First-principles data

At the r2SCAN+U level, Cd2CoWO6 (P21/c) shows a net magnetization of 0.00 Bohr magnetons per atom.

Experimentally, Rb2Se (Fm-3m) has a density of 3.22 g/cm³ and a cohesive energy of 2.78 eV per atom (heats of formation). According to r2SCAN+rVV10, Rb2Se (Pnma) has a D_calc of 3.67 g/cm³, a ΔE vs. competing phases of -165 meV atom⁻¹ and an E_coh of 2.72 eV atom⁻¹.

At the r2SCAN level, La3Ru8B6 (Fmmm) shows a net magnetization of 0.00 Bohr magnetons per atom.

According to PBEsol, FeV2S4 (C2/m) has a formation energy from the elements of -0.95 eV atom⁻¹.

According to r2SCAN, LiTlCoS2 (Imma) has a formation energy from the elements of -0.77 eV atom⁻¹.

At the r2SCAN+rVV10 level, Sr(SeCN)2 (C2/c) shows a formation energy from the elements of -0.43 eV atom⁻¹.

According to r2SCAN, Ni2SnSb (P-6m2) has a formation energy from the elements of -0.26 eV atom⁻¹.

According to r2SCAN, CsCuMoSe4 (I-4) has a calculated E_gap of 1.16 eV.

At the r2SCAN+U level, Ag3Cu3Mn2O10 (P-1) shows a net magnetization of 0.00 Bohr magnetons per atom.

According to r2SCAN, Li4FeNiSi6 (P-3m1) has a formation energy from the elements of -0.27 eV atom⁻¹.

According to HSE06, LiLuS2 (R-3m) has a formation energy from the elements of -2.02 eV atom⁻¹.

At the r2SCAN level, CaCuSeF (P4/nmm) shows an average volume per atom of 16.3 Å3/atom.